Calculated properties

With HSEsol, we obtain for Al3 Co2 Zn1(110) in P4/mmm (t_film = 8.1 Å) a density of states within about 0.2 eV of the Fermi level of 0.206 states/eV per atom, a spin polarisation near the Fermi level of -23.77 % and a largest spin moment on one atom of 1.623 μB.